Simulation summary

crystal, case, functional, remark, result
a-HfO2 on a-In3GaZn2O8, "O atom (bonded to 1 H at 0.96 Å, 1 Zn at 2.04 Å, 1 Hf at 2.16 Å and 1 In at 2.28 Å; bonded to the added H; 1.2 Å into the amorphous In3GaZn2O8 from the interface) at an O vacancy with added NH (charge +2; 0.4 Å into the amorphous In3GaZn2O8 from the interface) in a stack", PBEsol ΔSCF on HSE06 geometries, atoms' shifts narrowly missed their lab check; one small model of the interface; includes a wider rearrangement of the stack; the passivant doesn't stay bonded at the defect; a lower structure may be missing, O 1s core-level shift relative to the same atom in the defect-free structure 2.08 eV; initial-state O 1s binding energy shift relative to the same atom in the defect-free structure 1.27 eV; final-state component of the O 1s CLS vs. the same atom in the defect-free cell 0.81 eV
silicon (100) surface in the 2×1 reconstruction with one hydrogen atom bonded to each dimer atom, "O atom (bonded to Mo, and to Si of the surface) of intact adsorbed MoOCl4, θ = 0.85 nm⁻²", PBEsol ΔSCF on r²SCAN+rVV10 geometries, "not checked against measurements; partly dissociated, with a bond stretched by over 18%; at best metastable, as a reacted form is lower; a bond of the surface opens", O 1s binding energy shift relative to O bonded to Mo in gas-phase MoOCl4 -3.35 eV
amorphous indium gallium zinc oxide with an atomic ratio of In:Ga:Zn = 1:3:6, "O atom (neighbours Zn at 1.95 Å (which has 4 O), Zn at 1.99 Å (4 O), Zn at 2.01 Å (4 O), Zn at 2.11 Å (4 O)), sample 6, generated by quenching, no defect introduced", r²SCAN ΔSCF, not checked against measurements; a learned potential made the glass, O 1s BE shift vs. mean O BE of the defect-free film -0.10 eV
amorphous GaZnO_x (Ga/Zn = 1/1), "O atom (neighbours Ga at 1.86 Å (which has 4 O), Ga at 1.88 Å (4 O), Ga at 1.99 Å (5 O)), sample 6, generated by quenching, no defect introduced", HSE06 ΔSCF on r²SCAN geometries, not checked against measurements; a learned potential made the glass, O 1s BE shift vs. mean O BE of the defect-free film 0.27 eV
amorphous InZnO_x (In/Zn = 1/5), "O atom (neighbours Zn at 1.97 Å (which has 4 O), In at 2.07 Å (5 O), Zn at 2.08 Å (5 O)), sample 6, generated by quenching, no defect introduced", LAK ΔSCF on r²SCAN geometries, not checked against measurements; a learned potential made the glass, O 1s BE shift vs. mean O BE of the defect-free film -0.53 eV
amorphous In-Zn oxide (In:Zn = 5:1), "O atom (neighbours In at 2.17 Å (which has 4 O), In at 2.18 Å (5 O), In at 2.19 Å (6 O), In at 2.33 Å (6 O); 3.61 Å from the defect) at an O vacancy holding two H (charge 0; as two H on metals; the missing O was bonded to 2 In and 1 Zn; nearest metals Zn at 1.9 Å, In at 2.2 Å, In at 2.4 Å, Zn at 3.2 Å and In at 3.4 Å)", LAK ΔSCF on r²SCAN geometries, not checked against measurements; a learned potential made the glass; the structure isn't a minimum in HSE06, O 1s BE shift vs. mean O BE of the defect-free film 0.13 eV
nitrided Si(001)/SiO2 stack, "O atom (bonded to 2 Si at 1.59 to 1.60 Å with an angle of 168°; 4.0 Å from the defect's centre; 2.9 Å into the amorphous SiO2 from the interface) at a Si dangling bond (backed by three Si, a model of the Pb1 centre) with added F (charge 0; at the interface) in a stack", r²SCAN ΔSCF on HSE06 geometries, atoms' shifts narrowly missed their lab check; one small model of the interface, O 1s CLS vs. mean BE inside defect-free a-SiO2 0.17 eV
amorphous InGaO_x (In/Ga = 1/1), "O atom (neighbours Ga at 1.88 Å (which has 4 O), Ga at 1.95 Å (5 O), In at 2.09 Å (5 O)), sample 5, generated by quenching, no defect introduced", HSE06 ΔSCF on r²SCAN geometries, not checked against measurements; a learned potential made the glass, O 1s BE shift vs. mean O BE of the defect-free film 0.59 eV